fergusonite YNbO4 (C2/c), Mn substituting for Y, 1 in 4
functional: OFR2
remark: doubtful: it includes the strain energy of another functional's geometry
substitution energy: 6.8 eV

hcp Ag (P6₃/mmc, no. 194), Pd on a lattice site (PdAg), 1 out of 36
functional: OFR2
remark: doubtful: it includes the strain energy of another functional's geometry
substitution energy: -0.1 eV

Mg₅AgZn₂ (Fmmm, no. 69), Cu replacing Zn (CuZn), 1 out of 8
functional: GGA-PBEsol
substitution energy: 0.0 eV

Ti₃Ta₄SiC₄ (P3m1, no. 156), Mo replacing Ta (MoTa) (site 1 of 4), 1 out of 16
functional: MACE-MPA-0 (machine-learned potential)
substitution energy: 0.2 eV

ZrTi₃C₂ (P-3m1, no. 164), N replacing C (NC) (next to 6 Ti), 1 out of 12
functional: HSE06
substitution energy: -1.9 eV

FrMnBr₃ (P6₃/mmc, no. 194), Te replacing Br (TeBr), 1 out of 18
functional: GGA-PBEsol
remark: not the ground state
substitution energy: 2.2 eV

LiAlTe2 (I-42d), Cd substituting for Al, 1 in 16
functional: MACE-MPA-0 (machine-learned potential)
substitution energy: 0.7 eV

Sr4HgPb2 (R-3m), In substituting for Pb, 1 in 8
functional: MACE-MPA-0 (machine-learned potential)
substitution energy: 0.6 eV

La₃Rh₉P₂ (P-3m1, no. 164), S replacing P (SP), 1 out of 4
functional: r²SCAN
substitution energy: 0.9 eV

Hf₃ZrS₅Te₃ (Pm, no. 6), I replacing Te (ITe) (next to 2 Hf and 1 Zr), 1 out of 6
functional: r2SCAN+D3(BJ)
substitution energy: -0.3 eV

TiS₂ (I4₁/amd, no. 141), Sb replacing Ti (SbTi), 1 out of 8
functional: optB88-vdW
substitution energy: 4.4 eV

Rh2Cu5 (P-1), Pt substituting for Cu (next to 8 Cu and 4 Rh), 1 in 20
functional: LDA
remark: doubtful: it includes the strain energy of another functional's geometry
substitution energy: -0.3 eV